Calculated properties

r2SCAN molecular dynamics run on graphite(0001) slab, one impact of a neutral 5 eV Ar atom, incident angle 60° (0° = normal), undeflected path 1.74 Å from one C and 1.03 Å from a second, both in the topmost layer, sample at 0 K (remark: not checked against measurements; the total energy wasn't well conserved; the error in the total energy is over a tenth of the energy lost; one trajectory, not a mean) finished: kinetic energy retained by the reflected argon = 3.79 eV, retained energy fraction of reflected Ar = 75.8 %
PBEsol molecular dynamics run on fluorinated monoclinic HfO2(-111) at a coverage of 18.3 F nm⁻², one impact of a neutral 25 eV Ar atom, incident along the normal, aimed at a point 0.1 Å from the highest atom, which is F, on a line that passes 0.08 Å from F 1.8 Å above the top and 0.69 Å from Hf at the top, slab at 0 K (remark: not checked against measurements; one trajectory, not a mean) finished: kinetic energy retained by the reflected argon = 0.61 eV, retained energy fraction of reflected Ar = 2.5 %